* MnFePd3Ni3 in P-4m2, -0.5% biaxial strain in the (001) plane: DFT-PBEsol lattice constant a 3.661 Å, lattice constant c 7.446 Å, density 10.09 g/cm³, mean distance to the nearest neighbour 2.545 Å, shortest distance from Mn to its first shell of neighbours 2.588 Å, longest distance from Mn to its first shell of neighbours 2.701 Å
* Sn3GeSi2N8 in Pm, -2% biaxial strain in the (001) plane: DFT-PBE longest distance from Si to its first shell of neighbours 1.816 Å, strain normal to the (001) plane 1.506 %
* tetragonal ordered Hf₀.₅Ti₀.₅Sn₀.₅Si₀.₅O₄ in I4̄m2, at 12 GPa: DFT-PBEsol hole mass (harmonic mean over directions) 1.383 m_e
* tetragonal BiHf₂KO₆ in P4/mmm: DFT-PBE elastic constant C33 350.6 GPa, elastic constant C44 66.82 GPa, Poisson's ratio (Hill average) 0.279, longitudinal speed of sound in a polycrystal 5.771 km/s, transverse speed of sound in a polycrystal 3.194 km/s, elastic Debye temperature 437.7 K
* hexagonal Cl₃P₃Pb₂Zr₂ in P6̄m2, on the lattice of Pb2Ti2P3Cl3: DFT-PBE mean distance to the nearest neighbour 2.665 Å, mean distance from the Zr site to its 7 nearest neighbours 2.630 Å
* rhombohedral ordered GaSe₀.₅S₀.₅ in R3m: LDA (VWN) theoretical band gap 1.05 eV
* tetragonal LaMn₉P₄ in I4/mcm: DFT-PBE largest spin moment on one atom 1.020 μB
* tetragonal CGe₃ in P4̄m2: LDA+SOC (remark: doubtful: it includes the strain energy of another functional's geometry) energy of formation 0.51 eV/atom
* tetragonal CHfNNb in P4/mmm: PET-MAD-S 1.6 (machine-learned potential) energy of formation -1.28 eV/atom
* ordered Ta₀.₅Nb₀.₅Te₀.₂₅Se₁.₇₅, atomically thin sheet: WC density of states within about 0.2 eV of the Fermi level 0.631 states/eV per atom
* Ge3Si5 in Cm, +3% biaxial strain in the (100) plane: PET-OMat-S (machine-learned potential) volume 23.5 Å³/atom
* tetragonal O₃PbTi in P4mm: hybrid DFT (HSE06) theoretical band gap 2.74 eV